amorphous sp²-BN, reaction B-N + H2S → B-SH + H-N of one molecule with one B-N bond, at one 1.46 Å bond picked as typical, with the attacked B bonded to 3 N, and the leaving N to 3 B at angles of 121° and 129° to the bond, with the molecule beside it, before it reacts by r2SCAN+rVV10 (remark: the glass is a bond-switching model) -> interatomic distance from the attacked B center to the leaving-group N 1.46 Å, separation between the B under attack and the incoming molecule's S 4.35 Å, r(S_mol···H_transferred) 1.34 Å, N···H distance (leaving atom to transferred atom) 4.68 Å